First-principles data

an isolated pair of neutral Nb and I atoms, lowest electronic state found, relative to the separate atoms by scalar-relativistic LDA (remark: not checked against measurements) => E_int at R = 0.8 Å 619.0 eV, E_int at R = 0.9 Å 393.2 eV, E_int at R = 1 Å 259.6 eV, E_int at R = 1.1 Å 174.0 eV, E_int at R = 1.2 Å 116.9 eV, E_int at R = 1.3 Å 79.21 eV
isolated Cu⁰–Cs⁰ atom pair, lowest potential curve found, separated-atom asymptote set to zero by scalar-relativistic MP2 (remark: not checked against measurements) => E_int at R = 0.3 Å 9567.7 eV, E_int at R = 0.9 Å 267.9 eV, E_int at R = 1 Å 163.6 eV, E_int at R = 1.1 Å 102.3 eV, E_int at R = 1.2 Å 65.34 eV, E_int at R = 1.3 Å 42.20 eV
isolated As⁰–Mo⁰ atom pair, lowest potential curve found, separated-atom asymptote set to zero by scalar-relativistic ωB97M-V (remark: not checked against measurements) => E_int at R = 0.7 Å 644.7 eV, E_int at R = 0.8 Å 392.8 eV, E_int at R = 0.9 Å 249.2 eV, E_int at R = 1 Å 160.6 eV, E_int at R = 1.1 Å 104.0 eV, E_int at R = 1.2 Å 67.64 eV
isolated Y⁰–Tc⁰ atom pair, lowest potential curve found, separated-atom asymptote set to zero by scalar-relativistic LDA (remark: not checked against measurements) => E_int at R = 0.7 Å 813.8 eV, E_int at R = 0.8 Å 497.2 eV, E_int at R = 0.9 Å 300.5 eV, E_int at R = 1 Å 180.1 eV, E_int at R = 1.1 Å 107.7 eV, E_int at R = 1.2 Å 63.74 eV
isolated Xe⁰–Tl⁰ atom pair, lowest potential curve found, separated-atom asymptote set to zero by scalar-relativistic ωB97M-V (remark: not checked against measurements; lacks spin-orbit coupling, which matters here) => E_int at R = 1.2 Å 163.5 eV, E_int at R = 1.3 Å 110.0 eV, E_int at R = 1.4 Å 75.41 eV, E_int at R = 1.5 Å 52.47 eV, E_int at R = 1.6 Å 36.94 eV, E_int at R = 1.8 Å 18.78 eV
isolated Xe⁰–Cs⁰ atom pair, lowest potential curve found, separated-atom asymptote set to zero by scalar-relativistic ωB97M-V (remark: not checked against measurements) => E_int at R = 0.8 Å 829.5 eV, E_int at R = 0.9 Å 541.7 eV, E_int at R = 1 Å 362.2 eV, E_int at R = 1.1 Å 251.2 eV, E_int at R = 1.2 Å 179.3 eV, E_int at R = 1.3 Å 130.6 eV
an isolated pair of neutral Sn and Ta atoms, lowest electronic state found, relative to the separate atoms by scalar-relativistic ωB97M-V (remark: not checked against measurements; lacks spin-orbit coupling, which matters here) => E_int at R = 1.1 Å 180.7 eV, E_int at R = 1.2 Å 119.1 eV, E_int at R = 1.3 Å 78.57 eV, E_int at R = 1.4 Å 51.95 eV, E_int at R = 1.5 Å 34.39 eV, E_int at R = 1.6 Å 22.61 eV
isolated Ca⁰–Sr⁰ atom pair, lowest potential curve found, separated-atom asymptote set to zero by scalar-relativistic MP2 (remark: not checked against measurements) => E_int at R = 0.9 Å 213.7 eV, E_int at R = 1 Å 142.8 eV, E_int at R = 1.1 Å 98.98 eV, E_int at R = 1.2 Å 69.54 eV, E_int at R = 1.3 Å 49.70 eV, E_int at R = 1.4 Å 35.82 eV
isolated Ga⁰–Re⁰ atom pair, lowest potential curve found, separated-atom asymptote set to zero by scalar-relativistic r²SCAN (remark: not checked against measurements; lacks spin-orbit coupling, which matters here) => E_int at R = 1.6 Å 10.24 eV, E_int at R = 1.8 Å 2.567 eV, E_int at R = 2 Å -0.501 eV, E_int at R = 2.2 Å -1.449 eV
isolated Cu⁰–Mo⁰ atom pair, lowest potential curve found, separated-atom asymptote set to zero by scalar-relativistic r²SCAN (remark: not checked against measurements) => E_int at R = 2.2 Å -1.393 eV
isolated C⁰–Mo⁰ atom pair, lowest potential curve found, separated-atom asymptote set to zero by scalar-relativistic LDA (remark: not checked against measurements) => E_int at R = 0.9 Å 55.71 eV, E_int at R = 1 Å 28.70 eV, E_int at R = 1.1 Å 13.03 eV, E_int at R = 1.2 Å 3.888 eV, E_int at R = 1.3 Å -1.433 eV, E_int at R = 1.4 Å -4.435 eV
isolated Zn⁰–Tc⁰ atom pair, lowest potential curve found, separated-atom asymptote set to zero by scalar-relativistic PBE0 (remark: not checked against measurements) => E_int at R = 0.3 Å 8196.7 eV, E_int at R = 0.35 Å 5514.8 eV, E_int at R = 0.4 Å 3814.6 eV, E_int at R = 0.45 Å 2728.6 eV, E_int at R = 0.5 Å 2009.9 eV, E_int at R = 0.6 Å 1061.4 eV